Simulation summary

PBEsol predicts that wurtzite AlN with Mg on 25% of the cation sites and Ta on 12.5% of the cation sites (stress-free, one quasi-random Al30Mg12Ta6N48 cell) (remark: the same calculation in r2SCAN+rVV10 missed its lab check) has an ion-clamped dielectric constant perpendicular to c of 5.19 and an electronic contribution-only relative permittivity ε_∞,33, 3 ∥ c of 5.63.
PBEsol predicts that wz-AlN:Zn,Si with 8.33% Zn and 8.33% Si as percentages of all cation sites ((0001)-oriented film at 0% biaxial strain, single Al40Zn4Si4N48 special quasirandom structure) (remark: the same calculation in r2SCAN+rVV10 missed its lab check) has an ion-clamped dielectric constant perpendicular to c of 4.70 and an electronic contribution-only relative permittivity ε_∞,33, 3 ∥ c of 4.96.